formula, space group, theory, remark, top optical phonon [cm-1]
triclinic Mo₂RuTe₄, P1̄, PET-OMat-S (machine-learned potential), without LO-TO splitting, 276
CsRbLi2GeO4, P-1, MACE-MPA-0+D3(BJ) (machine-learned potential), without LO-TO splitting, 713
InAl3BAs5, R3m, GFN1-xTB (tight binding), without LO-TO splitting, 603
rhombohedral PbOsF₆, R3̄m, r²SCAN, without LO-TO splitting, 630
orthorhombic NiPd₄In, Cmmm, PET-OMat-S (machine-learned potential), without LO-TO splitting, 202
rhombohedral Ag₃In₄, R3̄m, PET-OMAD-S (machine-learned potential), without LO-TO splitting, 163
orthorhombic Zn₆Se₄TeS, C222, Stillinger-Weber (force field), without LO-TO splitting, 415
tetragonal Sc₅Zn₄Al, P4/mmm, PET-MAD-S 1.6 (machine-learned potential), without LO-TO splitting, 284